Simulation summary

[r²SCAN+rVV10] melt-quenched amorphous silicon magnesium aluminum oxide (Si0.53Mg0.3Al0.17O1.615) (remark: a learned potential made the glass): Cahill minimum lattice thermal conductivity at 300 K = 1.2 W/(m·K), Cahill-Pohl minimum thermal conductivity at high temperature = 1.4 W/(m·K), longitudinal sound velocity = 6.40 km s⁻¹, shear wave speed = 3.62 km s⁻¹
[r²SCAN+rVV10] melt-quenched amorphous Si33.6Ca2.5O52.4N11.5 (remark: a learned potential made the glass): Cahill minimum lattice thermal conductivity at 300 K = 1.2 W/(m·K), Cahill-Pohl minimum thermal conductivity at high temperature = 1.4 W/(m·K), longitudinal sound velocity = 6.64 km s⁻¹, shear wave speed = 3.89 km s⁻¹
[r²SCAN+rVV10] melt-quenched amorphous C:H (16 at.% H, density 2.665 g/cm³) (remark: a learned potential made the glass; the glass is under strong stress): Cahill minimum lattice thermal conductivity at 300 K = 1.9 W/(m·K), Cahill-Pohl minimum thermal conductivity at high temperature = 4.9 W/(m·K), longitudinal sound velocity = 14.0 km s⁻¹, shear wave speed = 8.17 km s⁻¹
[r²SCAN+rVV10] melt-quenched amorphous C:H (44 at.% H, density 1.587 g/cm³) (remark: a learned potential made the glass): Cahill minimum lattice thermal conductivity at 300 K = 1.6 W/(m·K), Cahill-Pohl minimum thermal conductivity at high temperature = 2.2 W/(m·K), longitudinal sound velocity = 7.36 km s⁻¹, shear wave speed = 3.88 km s⁻¹
[r²SCAN+rVV10] melt-quenched amorphous Se-Ge-Sb (23 at.% Ge and 23 at.% Sb, balance Se) (remark: a learned potential made the glass; its conductivities tend to be high): Cahill minimum lattice thermal conductivity at 300 K = 0.29 W/(m·K), Cahill-Pohl minimum thermal conductivity at high temperature = 0.29 W/(m·K), longitudinal sound velocity = 2.39 km s⁻¹, shear wave speed = 1.30 km s⁻¹
[r²SCAN+rVV10] melt-quenched amorphous Te-Sb-Se (32 at.% Sb and 13 at.% Se, balance Te) (remark: a learned potential made the glass; its conductivities tend to be high): Cahill minimum lattice thermal conductivity at 300 K = 0.24 W/(m·K), Cahill-Pohl minimum thermal conductivity at high temperature = 0.24 W/(m·K), longitudinal sound velocity = 2.25 km s⁻¹, shear wave speed = 1.20 km s⁻¹
[r²SCAN+rVV10] melt-quenched amorphous Si-Ca-O (cation ratio Si:Ca = 92:8) (remark: a learned potential made the glass): Cahill minimum lattice thermal conductivity at 300 K = 1.1 W/(m·K), Cahill-Pohl minimum thermal conductivity at high temperature = 1.3 W/(m·K), longitudinal sound velocity = 6.09 km s⁻¹, shear wave speed = 3.57 km s⁻¹
[r²SCAN+rVV10] melt-quenched amorphous Te-S-Sb-Ge (20 at.% S, 15 at.% Sb and 9 at.% Ge, balance Te) (remark: a learned potential made the glass; its conductivities tend to be high): Cahill minimum lattice thermal conductivity at 300 K = 0.25 W/(m·K), Cahill-Pohl minimum thermal conductivity at high temperature = 0.25 W/(m·K), longitudinal sound velocity = 2.25 km s⁻¹, shear wave speed = 1.22 km s⁻¹
[r²SCAN+rVV10] melt-quenched amorphous Hf30.4Al9.6O30N30 (remark: a learned potential made the glass): Cahill minimum lattice thermal conductivity at 300 K = 0.99 W/(m·K), Cahill-Pohl minimum thermal conductivity at high temperature = 1.1 W/(m·K), longitudinal sound velocity = 5.21 km s⁻¹, shear wave speed = 2.74 km s⁻¹
[r²SCAN+rVV10] melt-quenched amorphous Hf30.6La8.6O34N26.7 (remark: a learned potential made the glass): Cahill minimum lattice thermal conductivity at 300 K = 0.81 W/(m·K), Cahill-Pohl minimum thermal conductivity at high temperature = 0.89 W/(m·K), longitudinal sound velocity = 4.63 km s⁻¹, shear wave speed = 2.36 km s⁻¹
[r²SCAN+rVV10] amorphous Ge5Te79Se16 (remark: a learned potential made the glass; its conductivities tend to be high): Cahill minimum lattice thermal conductivity at 300 K = 0.22 W/(m·K), Cahill-Pohl minimum thermal conductivity at high temperature = 0.22 W/(m·K), longitudinal sound velocity = 2.08 km s⁻¹, shear wave speed = 1.09 km s⁻¹
[r²SCAN+rVV10] amorphous La50Zr50 oxynitride with 30% N (remark: a learned potential made the glass): Cahill minimum lattice thermal conductivity at 300 K = 0.81 W/(m·K), Cahill-Pohl minimum thermal conductivity at high temperature = 0.89 W/(m·K), longitudinal sound velocity = 4.95 km s⁻¹, shear wave speed = 2.54 km s⁻¹
[r²SCAN+rVV10] amorphous Ti91Si9 oxide (remark: a learned potential made the glass): Cahill minimum lattice thermal conductivity at 300 K = 1.2 W/(m·K), Cahill-Pohl minimum thermal conductivity at high temperature = 1.5 W/(m·K), longitudinal sound velocity = 6.61 km s⁻¹, shear wave speed = 3.60 km s⁻¹
[r²SCAN+rVV10] melt-quenched amorphous Se-Te-As-P (21 at.% Te, 18 at.% As and 9 at.% P, balance Se) (remark: a learned potential made the glass; its conductivities tend to be high): Cahill minimum lattice thermal conductivity at 300 K = 0.26 W/(m·K), Cahill-Pohl minimum thermal conductivity at high temperature = 0.27 W/(m·K), longitudinal sound velocity = 2.23 km s⁻¹, shear wave speed = 1.22 km s⁻¹
[r²SCAN+rVV10] non-crystalline In2O3–ZnO–Ga2O3–Al2O3 (21.9 mol% In2O3, 43.8 mol% ZnO, 20.3 mol% Ga2O3, 14.1 mol% Al2O3) (remark: a learned potential made the glass): Cahill minimum lattice thermal conductivity at 300 K = 1.0 W/(m·K), Cahill-Pohl minimum thermal conductivity at high temperature = 1.1 W/(m·K), longitudinal sound velocity = 5.38 km s⁻¹, shear wave speed = 2.77 km s⁻¹
[r²SCAN+rVV10] amorphous Hf63Ti19Al18 oxide (remark: a learned potential made the glass): Cahill minimum lattice thermal conductivity at 300 K = 0.99 W/(m·K), Cahill-Pohl minimum thermal conductivity at high temperature = 1.1 W/(m·K), longitudinal sound velocity = 5.13 km s⁻¹, shear wave speed = 2.61 km s⁻¹
[r²SCAN+rVV10] melt-quenched amorphous Si34.9O56N9.1 (remark: a learned potential made the glass; the cells have voids): Cahill minimum lattice thermal conductivity at 300 K = 1.2 W/(m·K), Cahill-Pohl minimum thermal conductivity at high temperature = 1.4 W/(m·K), longitudinal sound velocity = 6.86 km s⁻¹, shear wave speed = 3.98 km s⁻¹
[r²SCAN+rVV10] melt-quenched amorphous Ta-Al-O (cation ratio Ta:Al = 84:16) (remark: a learned potential made the glass): Cahill minimum lattice thermal conductivity at 300 K = 0.75 W/(m·K), Cahill-Pohl minimum thermal conductivity at high temperature = 0.80 W/(m·K), longitudinal sound velocity = 3.93 km s⁻¹, shear wave speed = 2.20 km s⁻¹
[r²SCAN+rVV10] melt-quenched amorphous zinc tin zirconium aluminum oxide (Zn0.29Sn0.28Zr0.22Al0.21O1.605) (remark: a learned potential made the glass): Cahill minimum lattice thermal conductivity at 300 K = 1.0 W/(m·K), Cahill-Pohl minimum thermal conductivity at high temperature = 1.2 W/(m·K), longitudinal sound velocity = 5.69 km s⁻¹, shear wave speed = 2.93 km s⁻¹
[r²SCAN+rVV10] melt-quenched amorphous yttrium aluminum zirconium hafnium oxide (Y0.7Al0.11Zr0.1Hf0.09O1.595) (remark: a learned potential made the glass): Cahill minimum lattice thermal conductivity at 300 K = 0.98 W/(m·K), Cahill-Pohl minimum thermal conductivity at high temperature = 1.1 W/(m·K), longitudinal sound velocity = 5.57 km s⁻¹, shear wave speed = 2.95 km s⁻¹
[r²SCAN+rVV10] melt-quenched amorphous Y15.1Hf12Zr11.6O43.4N17.7 (remark: a learned potential made the glass): Cahill minimum lattice thermal conductivity at 300 K = 0.94 W/(m·K), Cahill-Pohl minimum thermal conductivity at high temperature = 1.1 W/(m·K), longitudinal sound velocity = 5.35 km s⁻¹, shear wave speed = 2.76 km s⁻¹
[r²SCAN+rVV10] amorphous Ge5Te52S43 (remark: a learned potential made the glass; its conductivities tend to be high): Cahill minimum lattice thermal conductivity at 300 K = 0.26 W/(m·K), Cahill-Pohl minimum thermal conductivity at high temperature = 0.26 W/(m·K), longitudinal sound velocity = 2.25 km s⁻¹, shear wave speed = 1.21 km s⁻¹
[r²SCAN+rVV10] melt-quenched amorphous tantalum niobium zirconium oxide (Ta0.6Nb0.33Zr0.07O2.465) (remark: a learned potential made the glass): Cahill minimum lattice thermal conductivity at 300 K = 0.77 W/(m·K), Cahill-Pohl minimum thermal conductivity at high temperature = 0.83 W/(m·K), longitudinal sound velocity = 4.16 km s⁻¹, shear wave speed = 2.33 km s⁻¹
[r²SCAN+rVV10] melt-quenched amorphous silicon potassium sodium oxide (Si0.61K0.3Na0.09O1.415) (remark: a learned potential made the glass): Cahill minimum lattice thermal conductivity at 300 K = 0.78 W/(m·K), Cahill-Pohl minimum thermal conductivity at high temperature = 0.85 W/(m·K), longitudinal sound velocity = 4.46 km s⁻¹, shear wave speed = 2.62 km s⁻¹
[r²SCAN+rVV10] melt-quenched amorphous Ge-Se-Te-S (26 at.% Se, 26 at.% Te and 21 at.% S, balance Ge) (remark: a learned potential made the glass; its conductivities tend to be high): Cahill minimum lattice thermal conductivity at 300 K = 0.27 W/(m·K), Cahill-Pohl minimum thermal conductivity at high temperature = 0.28 W/(m·K), longitudinal sound velocity = 2.33 km s⁻¹, shear wave speed = 1.31 km s⁻¹
[r²SCAN+rVV10] amorphous La61Al29Ba10 oxide (remark: a learned potential made the glass): Cahill minimum lattice thermal conductivity at 300 K = 0.74 W/(m·K), Cahill-Pohl minimum thermal conductivity at high temperature = 0.81 W/(m·K), longitudinal sound velocity = 4.59 km s⁻¹, shear wave speed = 2.33 km s⁻¹
[r²SCAN+rVV10] melt-quenched amorphous Te-Ge-Sb (24 at.% Ge and 13 at.% Sb, balance Te) (remark: a learned potential made the glass; its conductivities tend to be high): Cahill minimum lattice thermal conductivity at 300 K = 0.25 W/(m·K), Cahill-Pohl minimum thermal conductivity at high temperature = 0.26 W/(m·K), longitudinal sound velocity = 2.31 km s⁻¹, shear wave speed = 1.23 km s⁻¹
[r²SCAN+rVV10] melt-quenched amorphous Te-S-P-Ge (33 at.% S, 15 at.% P and 5 at.% Ge, balance Te) (remark: a learned potential made the glass; the alloy has partly unmixed; its conductivities tend to be high): Cahill minimum lattice thermal conductivity at 300 K = 0.28 W/(m·K), Cahill-Pohl minimum thermal conductivity at high temperature = 0.28 W/(m·K), longitudinal sound velocity = 2.40 km s⁻¹, shear wave speed = 1.31 km s⁻¹
[r²SCAN+rVV10] melt-quenched amorphous silicon phosphorus aluminum oxide (Si0.71P0.15Al0.14O2.005) (remark: a learned potential made the glass; the cells have voids): Cahill minimum lattice thermal conductivity at 300 K = 1.1 W/(m·K), Cahill-Pohl minimum thermal conductivity at high temperature = 1.2 W/(m·K), longitudinal sound velocity = 5.93 km s⁻¹, shear wave speed = 3.50 km s⁻¹
[r²SCAN+rVV10] melt-quenched amorphous aluminum lutetium silicon oxide (Al0.56Lu0.33Si0.11O1.555) (remark: a learned potential made the glass): Cahill minimum lattice thermal conductivity at 300 K = 1.0 W/(m·K), Cahill-Pohl minimum thermal conductivity at high temperature = 1.2 W/(m·K), longitudinal sound velocity = 5.45 km s⁻¹, shear wave speed = 2.99 km s⁻¹
[r²SCAN+rVV10] melt-quenched amorphous aluminum silicon hafnium strontium oxide (Al0.65Si0.13Hf0.12Sr0.1O1.575) (remark: a learned potential made the glass): Cahill minimum lattice thermal conductivity at 300 K = 1.1 W/(m·K), Cahill-Pohl minimum thermal conductivity at high temperature = 1.4 W/(m·K), longitudinal sound velocity = 6.24 km s⁻¹, shear wave speed = 3.39 km s⁻¹
[r²SCAN+rVV10] melt-quenched amorphous Si-Zr-Al-O (cation ratio Si:Zr:Al = 76:15:9) (remark: a learned potential made the glass; the cells have voids): Cahill minimum lattice thermal conductivity at 300 K = 0.98 W/(m·K), Cahill-Pohl minimum thermal conductivity at high temperature = 1.1 W/(m·K), longitudinal sound velocity = 5.40 km s⁻¹, shear wave speed = 3.25 km s⁻¹